Computed values

Q: What does HSE give for HgMgTe2 (I-42d) (temperature: 300)?
A: The κ_L,c (300 K, BTE, HSE06) is 1.21 W/(m·K).